compound & space group & method & mixing energy relative to RbKCd2P2 and RbKCd2As2 in the P-3m1 structure [meV atom⁻¹] \\
\hline
Rb3K3Cd6AsP5 & P31m & HSE & 0.731 \\